Formula	Symmetry	Functional	Result
AgPd3Sc4	#123	DFT-r2SCAN	reflectivity for light of wavelength 450 nm 22 %; reflectivity for light of wavelength 550 nm 39 %; reflectivity for light of wavelength 633 nm 58 %; reflectivity for light of wavelength 650 nm 60 %
HfFeSr2O6	#123	r2SCAN+U	average QTAIM charge of Sr 1.64 e; average QTAIM charge of Fe 1.96 e; average QTAIM charge of Hf 2.68 e; average QTAIM charge of O -1.32 e
Sn2Rh4Ni2B	#139	DFT-r2SCAN	elastic modulus c11 340 GPa; elastic modulus c12 132 GPa; elastic modulus c13 159 GPa; elastic modulus c33 301 GPa; elastic modulus c44 85.6 GPa; elastic modulus c66 76.4 GPa
Mg4Pt2Au	R-3m	DFT-r2SCAN	number of 5d electrons per platinum atom in filled states 9.5; band center ε_5d − EF of occupied Pt states -3.14 eV; number of 5d electrons per gold atom in filled states 9.8; band center ε_5d − EF of occupied Au states -5.15 eV